When boundary diffusion of Sn in hcp Ru along the (11-22)[1-100] symmetric tilt boundary is calculated with DFT-r2SCAN (remark: this method missed its lab check), the E_seg relative to the most stable bulk Ru site (negative = bound) is -0.56 eV.

We ran r2SCAN on HSE06 geometries on the Nb_{Hf}–V_{O} pair in monoclinic hafnium oxide (charge -2, spin 1/2, on the O site with 4 Hf at a mean 2.20 Å, about C1 symmetry, nucleus: O with 2 Hf at 2.01 to 2.02 Å and 1 Nb at 2.08 Å, 2.08 Å from the atom with the most spin) (remark: the sign means little, as η is near 1) and found that its ¹⁷O quadrupolar coupling constant CQ is -0.95 MHz.

When the MoF6* → MoF5* + F* step on Si-terminated t-MoSi2(112) at a N(CH3)2 precoverage of 3.2 nm⁻² (simulation cell of 1.24 nm² in the surface plane) is calculated with optB88-vdW//rev-vdW-DF2 (remark: the same calculation in rev-vdW-DF2 missed its lab check on clean surfaces' barriers; any barrier to entering the layer is left out; the saddle is mainly another motion than the bond's breaking), the transition-state energy relative to the gas-phase reactant is -2.34 eV.

When the band of the C-C stretch of CH bonded to two C and Co (the lower in wavenumber of 2 such; one mode per cell) at the reacting site after the step CoCp(CO)2 → Co(C5H5)(CO)* + CO* on bare Ir(111) (1.0 nm² cell) is calculated with DFT-PBEsol (remark: the product may have lower forms), the average interatomic distance in the bonds that stretch is 1.428 Å.

We ran transition-state theory on ωB97M-V//r2SCAN+rVV10 on the reaction Zn(CH3)2(g) + H* → ZnCH3* + CH4(g) (exchange with a surface group; the molecule's C atom bonds to the surface group's H atom, and the rest of the molecule stays on the surface) at a surface P atom on H-covered InP(001)-2×2 (one H on each dimer, 1.39 nm² cell) (remark: not checked against measurements) and found that its log rate (base 10, s⁻¹ per free site) with the gas at 1 Torr as the initial state, at 400 °C is -3.4, its log rate (base 10, s⁻¹ per free site) with the gas at 1 Torr as the initial state, at 550 °C is -2.4, its log rate (base 10, s⁻¹ per free site) with the gas at 1 Torr as the initial state, at 700 °C is -1.7, its log10 of the surface reaction rate constant in s⁻¹, starting from the adsorbed state, at 400 °C is 3.2, its log10 of the surface reaction rate constant in s⁻¹, starting from the adsorbed state, at 550 °C is 4.9 and its log10 of the surface reaction rate constant in s⁻¹, starting from the adsorbed state, at 700 °C is 6.0.

When an N atom (bonded to 2 C and Si, and to Ti of the surface) of intact adsorbed SiH3(NMe2) on clean TiN(100) (surface coverage 0.86 nm⁻²) is calculated with r2SCAN ΔSCF on r2SCAN+rVV10 geometries (remark: its lab check passed, but had no case like this), the N 1s BE shift from the substrate line (initial-state part only) is 1.23 eV.

When the N_{O}–N_{O} pair in rutile tin dioxide (charge 0, spin 1, about C2h symmetry, nucleus: Sn with 5 O at 2.03 to 2.08 Å and 1 N at 2.10 Å, 2.1 Å from the atom with the most spin, mean of 2 alike) is calculated with r2SCAN on HSE06 geometries, the Voronoi atomic spin population ρ is -0.006 electrons.

When S on Ge's site next to Si on Ge's site in diamond-cubic Ge (Fd-3m) (at the measured lattice, charge +1, spin 1/2, about Cs symmetry) is calculated with PBEsol on HSE06 geometries, the total germanium spin population is 0.89 electrons, the total sulfur spin population is 0.08 electrons and the total silicon spin population is 0.04 electrons.

When the reaction Pt(CH2CHCH2)2* → Pt(CH2CHCH2)* + CH2CHCH2* on Si-terminated PtSi(011) (axes b < a < c) precovered with 15.8 Si per nm² (simulation cell of 1.58 nm² in the surface plane) is calculated with optB88-vdW//rev-vdW-DF2 (remark: the same calculation in rev-vdW-DF2 missed its lab check on clean surfaces' barriers; the surface itself rearranges; the barrier may be far too high, as the path may not begin at the reactant's lowest pose; the search may have missed a lower arrangement of the layer), the activation energy from the adsorbed reactant is 0.69 eV.

When the vapor-phase ligand metathesis of TiH2F2 with AlH3 giving TiH3F and AlH2F is calculated with ωB97X-D3(BJ), the ΔS_rxn at 298 K and 1 bar is 8.4 J/(mol K) and the ΣZPE(products) − ΣZPE(reactants) is -0.3 kJ/mol.

We ran r2SCAN+rVV10 on initially unpassivated molybdenum (211) surface with sulfur adsorbed to an areal density of 12.4 atoms/nm² (lateral cell area of 0.97 nm²) (remark: a rebuilt layer, which a real surface needn't reach; from a provisional projection; r2SCAN+rVV10's magnetism here may be an artefact) and found that its average ICOHP of the S-Mo bonds for added S coordinated to 4 Mo is -2.81 eV and its average covalent bond order ICOBI between S and Mo for newly added S bonded to 4 Mo is 0.46.

When the formation of adsorbed 1,5-cyclooctadiene and O* from cyclo[CH(O)CH2CH2CHCHCH2CH2CH]* on Rh(100) (cod: 1,5-cyclooctadiene) is calculated with rev-vdW-DF2, the O-C bond length in the transition state (breaking bond) is 2.05 Å, the magnitude of the imaginary frequency at the transition state in the rigid-slab approximation is 368 cm-1, the net atomic Bader charges summed over the adsorbate in the transition state is -0.70 e and the ZPE(TS) − ZPE(reactant state) is -0.05 eV.

We ran DFT-HSE06 on an Au_{i} center in rutile germanium dioxide (remark: a lower state may be missing; spin-orbit coupling matters here, and is left out; less sure for a partly filled d or f shell; a charge may not be stable; an unsure finite-size correction; the host's gap may be too narrow; this method missed its lab check) and found that its (5+/4+) charge transition level above the VBM is 0.10 eV and its (5+/4+) charge transition level below the CBM is 3.68 eV.

We ran r2SCAN ΔSCF on HSE06 geometries on a Si atom (bonded to 3 O at 1.61 to 1.63 Å and 1 Si at 2.34 Å; 4.0 Å from the defect's centre; 0.6 Å into the amorphous SiO2 from the interface) at a Si dangling bond (backed by three O) (charge 0; spin moment 1 μB; 1.2 Å into the amorphous SiO2 from the interface) in a stack of SiO2 on Si(111) (model 2) (remark: atoms' shifts narrowly missed their lab check; one small model of the interface; the mean of any spin-split line; the frozen core made Si's shifts 12% too large in test molecules) and found that its Si 2p core-level shift relative to the same atom in the defect-free structure is 0.01 eV.

When the Re_{Mo}–V_{Mo} pair in molybdenite (molybdenum disulfide) (P63/mmc, hexagonal) (2H polytype, experimental lattice constants, charge state -1) is calculated with DFT-r2SCAN, the average Bader charge of 2 Mo atoms 4.1 Å from the defect center is 1.23 e, the Bader partial charge q on one molybdenum atom lying 4.2 Å from the defect center is 1.34 e, the Bader partial charge q on one molybdenum atom lying 4.3 Å from the defect center is 1.27 e, the Bader partial charge q on one molybdenum atom lying 4.7 Å from the defect center is 1.24 e and the Bader partial charge q on one molybdenum atom lying 4.8 Å from the defect center is 1.33 e.

We ran BEEF-vdW on rev-vdW-DF2 geometries on an ordered monolayer of the thiol C11H24S (R-SH → RS* + H*, R = undecyl, H* on a surface anion) on wurtzite ZnO, clean (10-10) surface (molecular coverage 3.98 nm⁻², 2 per periodic cell) (remark: this kind of calculation missed its lab check; such changes were mostly too negative) and found that its work function shift ΔΦ on coating (vacuum-level step, excluding band bending) is -0.67 eV.